First-principles data

With DFT (PBEsol), we obtain for a (100)-oriented surface of Ir2PdSi2 (P4/mbm) (slab thickness = 10.5 Å) a surface formation energy of 2.35 J/m².